r2SCAN+rVV10 gives Li2Mg[B6O7(OH)6]2·2H2O in P-1 a shear modulus of 21.4 GPa, a tensile modulus of 52.8 GPa, a lateral contraction ratio ν of 0.24, a density of 2.08 g/cm^3, a bulk modulus of elasticity of 26.8 GPa and an A^U of 1.8. DFT-r2SCAN gives Co4AuSe8 in F-43m a shear modulus of 17.6 GPa, a tensile modulus of 49.0 GPa, a lateral contraction ratio ν of 0.39, a density of 6.95 g/cm^3, a bulk modulus of elasticity of 73.3 GPa and an A^U of 0.16. DFT-r2SCAN gives Mo2W3V in Cmmm a shear modulus of 132 GPa, a tensile modulus of 343 GPa, a lateral contraction ratio ν of 0.30, a density of 14.3 g/cm^3, a bulk modulus of elasticity of 284 GPa and an A^U of 0.13. DFT-r2SCAN predicts that CoNb2P in P21/m has a shear modulus of 119 GPa, a tensile modulus of 304 GPa, a lateral contraction ratio ν of 0.27, a density of 7.93 g/cm^3, a bulk modulus of elasticity of 224 GPa and an A^U of 0.23. DFT-r2SCAN predicts that AuRh3Y2Ge4 in P-4m2 has a shear modulus of 20.6 GPa, a tensile modulus of 58.9 GPa, a lateral contraction ratio ν of 0.43, a density of 8.96 g/cm^3, a bulk modulus of elasticity of 139 GPa and an A^U of 18. r2SCAN+rVV10 predicts that K2S2 in P-62m has a shear modulus of 11.0 GPa, a tensile modulus of 28.2 GPa, a lateral contraction ratio ν of 0.29, a density of 1.98 g/cm^3, a bulk modulus of elasticity of 22.0 GPa and an A^U of 0.22. Experiment gives it a density of 1.973 g/cm³. DFT-r2SCAN predicts that Ti3O3N2 in Cm has a shear modulus of 93.4 GPa, a tensile modulus of 243 GPa, a lateral contraction ratio ν of 0.30, a density of 4.00 g/cm^3, a bulk modulus of elasticity of 203 GPa and an A^U of 0.55. r2SCAN+rVV10 predicts that chalcopyrite AlAgTe2 has a shear modulus of 17.0 GPa, a tensile modulus of 45.8 GPa, a lateral contraction ratio ν of 0.35, a density of 5.35 g/cm^3, a bulk modulus of elasticity of 49.9 GPa and an A^U of 0.81. r2SCAN+rVV10 gives In2ZnTeS3 in P1 a shear modulus of 19.4 GPa, a tensile modulus of 50.0 GPa, a lateral contraction ratio ν of 0.29, a density of 4.70 g/cm^3, a bulk modulus of elasticity of 38.9 GPa and an A^U of 1.9. DFT-r2SCAN gives Al2Au8Ge in C2/m a shear modulus of 16.6 GPa, a tensile modulus of 47.5 GPa, a lateral contraction ratio ν of 0.43, a density of 14.9 g/cm^3, a bulk modulus of elasticity of 115 GPa and an A^U of 2.4. r2SCAN+rVV10 gives Ga2Te5 in C2/m a shear modulus of 14.2 GPa, a tensile modulus of 34.8 GPa, a lateral contraction ratio ν of 0.23, a density of 5.76 g/cm^3, a bulk modulus of elasticity of 19.1 GPa and an A^U of 1.3. Experimentally, Ga2Te5 (tetragonal, I4/m) has a density of 5.85 g/cm³ (single crystal, directly measured density). r2SCAN+U predicts that Al4CoCa3O10 in Pca21 has a shear modulus of 57.3 GPa, a tensile modulus of 145 GPa, a lateral contraction ratio ν of 0.26, a density of 3.23 g/cm^3, a bulk modulus of elasticity of 100 GPa and an A^U of 0.08. r2SCAN+U predicts that MnZnMgF6 in P-31c has a shear modulus of 39.1 GPa, a tensile modulus of 103 GPa, a lateral contraction ratio ν of 0.32, a density of 4.07 g/cm^3, a bulk modulus of elasticity of 94.5 GPa and an A^U of 0.50. DFT-r2SCAN gives Zn7Au2Pt in P3m1 a shear modulus of 12.5 GPa, a tensile modulus of 36.1 GPa, a lateral contraction ratio ν of 0.44, a density of 10.5 g/cm^3, a bulk modulus of elasticity of 107 GPa and an A^U of 4.7. r2SCAN+U predicts that perovskite NiNaF3 has a shear modulus of 39.7 GPa, a tensile modulus of 103 GPa, a lateral contraction ratio ν of 0.29, a density of 4.08 g/cm^3, a bulk modulus of elasticity of 82.0 GPa and an A^U of 0.25. r2SCAN+U gives SnFeLaCaO6 in Pc a shear modulus of 81.4 GPa, a tensile modulus of 211 GPa, a lateral contraction ratio ν of 0.29, a density of 6.01 g/cm^3, a bulk modulus of elasticity of 171 GPa and an A^U of 0.06. r2SCAN+rVV10 predicts that Ga4InAgTe8 in C2 has a shear modulus of 18.4 GPa, a tensile modulus of 46.7 GPa, a lateral contraction ratio ν of 0.27, a density of 5.71 g/cm^3, a bulk modulus of elasticity of 33.5 GPa and an A^U of 0.88. DFT-r2SCAN gives ZnIrNb in P-62m a shear modulus of 76.0 GPa, a tensile modulus of 204 GPa, a lateral contraction ratio ν of 0.35, a density of 12.7 g/cm^3, a bulk modulus of elasticity of 218 GPa and an A^U of 0.23. DFT-r2SCAN gives ZnSbF5 in Cc a shear modulus of 13.8 GPa, a tensile modulus of 32.8 GPa, a lateral contraction ratio ν of 0.19, a density of 4.50 g/cm^3, a bulk modulus of elasticity of 16.4 GPa and an A^U of 4.5. DFT-r2SCAN gives SrCa2Pd8Pt in R-3m a shear modulus of 44.0 GPa, a tensile modulus of 118 GPa, a lateral contraction ratio ν of 0.33, a density of 9.05 g/cm^3, a bulk modulus of elasticity of 118 GPa and an A^U of 0.32. DFT-r2SCAN predicts that Ir3MgB2 in P6/mmm has a shear modulus of 129 GPa, a tensile modulus of 332 GPa, a lateral contraction ratio ν of 0.28, a density of 13.4 g/cm^3, a bulk modulus of elasticity of 255 GPa and an A^U of 0.23. DFT-r2SCAN gives wurtzite-stannite HgCu2GeS4 in Pmn21 a shear modulus of 29.3 GPa, a tensile modulus of 77.8 GPa, a lateral contraction ratio ν of 0.33, a density of 5.51 g/cm^3, a bulk modulus of elasticity of 75.3 GPa and an A^U of 0.29. As measured, it has a density of 5.5185 g/cm³ (high-temperature orthorhombic, calculated from X-ray cell). r2SCAN+U predicts that selenate jarosite KFe3Se2O14H6 has a shear modulus of 38.3 GPa, a tensile modulus of 92.9 GPa, a lateral contraction ratio ν of 0.21, a density of 3.54 g/cm^3, a bulk modulus of elasticity of 48.7 GPa and an A^U of 0.67. DFT-r2SCAN gives CuY8 in P-62m a shear modulus of 28.5 GPa, a tensile modulus of 70.3 GPa, a lateral contraction ratio ν of 0.23, a density of 4.69 g/cm^3, a bulk modulus of elasticity of 44.0 GPa and an A^U of 0.05. DFT-r2SCAN predicts that AuFe2MnN in P4/mmm has a shear modulus of 57.0 GPa, a tensile modulus of 155 GPa, a lateral contraction ratio ν of 0.36, a density of 10.4 g/cm^3, a bulk modulus of elasticity of 184 GPa and an A^U of 1.8. r2SCAN+rVV10 gives BiY2 in P4/nmm a shear modulus of 36.0 GPa, a tensile modulus of 90.2 GPa, a lateral contraction ratio ν of 0.25, a density of 7.29 g/cm^3, a bulk modulus of elasticity of 60.1 GPa and an A^U of 0.37. DFT-r2SCAN predicts that AlRh3Ca2 in R-3m has a shear modulus of 46.3 GPa, a tensile modulus of 122 GPa, a lateral contraction ratio ν of 0.32, a density of 6.49 g/cm^3, a bulk modulus of elasticity of 115 GPa and an A^U of 0.50. DFT-r2SCAN gives AlZnMg6 in P-6m2 a shear modulus of 22.1 GPa, a tensile modulus of 57.5 GPa, a lateral contraction ratio ν of 0.30, a density of 2.46 g/cm^3, a bulk modulus of elasticity of 47.8 GPa and an A^U of 0.18. r2SCAN+rVV10 predicts that Sn4SeS5 in C2/m has a shear modulus of 15.3 GPa, a tensile modulus of 38.9 GPa, a lateral contraction ratio ν of 0.27, a density of 4.61 g/cm^3, a bulk modulus of elasticity of 15.2 GPa and an A^U of 7.9. r2SCAN+U gives VBaOF4 in Pca21 a shear modulus of 26.0 GPa, a tensile modulus of 67.9 GPa, a lateral contraction ratio ν of 0.31, a density of 4.81 g/cm^3, a bulk modulus of elasticity of 55.0 GPa and an A^U of 1.0. DFT-r2SCAN predicts that Ga4Ir3RuY2 in P-4m2 has a shear modulus of 24.0 GPa, a tensile modulus of 68.4 GPa, a lateral contraction ratio ν of 0.42, a density of 10.4 g/cm^3, a bulk modulus of elasticity of 145 GPa and an A^U of 1.4. r2SCAN+rVV10 predicts that InSb2Se in P21/m has a shear modulus of 17.9 GPa, a tensile modulus of 45.3 GPa, a lateral contraction ratio ν of 0.27, a density of 6.36 g/cm^3, a bulk modulus of elasticity of 27.6 GPa and an A^U of 2.8.